Calculated properties

- chalcopyrite cadmium silicon diarsenide: r²SCANh E_form -0.22 eV atom⁻¹; vs observed: formation enthalpy -74.5 kJ/mol
- tetragonal manganese distannide (No. 140): BEEF-vdW E_form 0.02 eV atom⁻¹; vs observed: formation enthalpy -27.4 kJ/mol, or -0.0947 eV/atom (tetragonal, 298 K)
- sulvanite Cu₃S₄V: HSE06 E_form -0.72 eV atom⁻¹
- c-boron monophosphide: BEEF-vdW, with its ensemble's spread E_form -0.44 eV atom⁻¹; vs observed: formation enthalpy -115.5 kJ/mol, or -0.5985 eV/atom (cubic, 298 K)
- RbCaF3 (Pm-3m): LAK E_form -3.81 eV atom⁻¹
- cubic holmium mononitride (No. 225): revPBE+D3 E_form -1.85 eV atom⁻¹; vs observed: formation enthalpy -356 kJ/mol (rock salt)
- monoclinic BiGeRbS₄ (No. 14): BLYP (remark: it relaxed far from the starting structure) E_form -0.65 eV atom⁻¹
- rock-salt VN (Fm-3m): SCAN E_form -1.24 eV atom⁻¹; vs observed: formation enthalpy -218 kJ/mol (face centred cubic)
- OsSe2 (Pa-3): r²SCAN+D4 E_form -0.30 eV atom⁻¹; vs observed: formation enthalpy -28.7 kcal/mol, or -0.415 eV/atom (298 K)
- tetragonal InNaTe₂ (No. 140): r2SCAN E_form -0.75 eV atom⁻¹
- filled skutterudite CeFe4P12 (Im-3): r2SCAN E_form -0.59 eV atom⁻¹
- tetragonal dimanganese antimonide: PBE E_form 0.06 eV atom⁻¹; vs observed: formation enthalpy -7.8 kcal/mol (298 K)
- NiCO3 (R-3c): PBEsol E_form -1.16 eV atom⁻¹; vs observed: formation enthalpy -694.5 kJ/mol (298.15 K)
- orthorhombic caesium thiocyanate (No. 62): LDA E_form -0.49 eV atom⁻¹; vs observed: formation enthalpy -50 kcal/mol (298 K, thiocyanate)
- tetragonal potassium dioxide (No. 139): r2SCAN E_form -0.93 eV atom⁻¹; vs observed: formation enthalpy -280.3 kJ/mol (298 K)
- orthorhombic CsGeSe₄Sm (No. 19): SCAN E_form -1.32 eV atom⁻¹
- A15 IrV₃: LDA E_form -0.50 eV atom⁻¹
- monoclinic BiCdClO₂ (No. 11): BLYP (remark: it relaxed far from the starting structure) E_form -1.23 eV atom⁻¹
- tetragonal AuHf₂ (No. 139): PBE E_form -0.44 eV atom⁻¹
- cubic mercury thiochromite (No. 227): SCAN E_form -0.87 eV atom⁻¹
- tellurantimony (antimony tritelluride): r²SCANh E_form -0.12 eV atom⁻¹; vs observed: formation enthalpy -56.5 kJ/mol, or -0.117 eV/atom (rhombohedral, 298 K)
- orthorhombic CuRbS₃Zr (No. 63): rVV10 E_form -1.34 eV atom⁻¹
- orthorhombic CsLu₇Se₁₁ (No. 64): RPBE E_form -1.74 eV atom⁻¹
- tetragonal Ge₃Nb₅: BLYP E_form -0.31 eV atom⁻¹